We ran DFT-PBEsol on SrCaSi in F-43m and found that its elastic constant C44 is 15.06 GPa, its Poisson's ratio (Hill average) is 0.256, its longitudinal speed of sound in a polycrystal is 4.830 km/s, its transverse speed of sound in a polycrystal is 2.768 km/s and its elastic Debye temperature is 286.2 K.

When BaAl2Sn2 in I4/mmm is calculated with PET-OMat-S (machine-learned potential), the elastic constant C44 is 6.45 GPa, the Poisson's ratio (Hill average) is 0.384, the longitudinal speed of sound in a polycrystal is 3.174 km/s, the transverse speed of sound in a polycrystal is 1.378 km/s and the elastic Debye temperature is 151.4 K.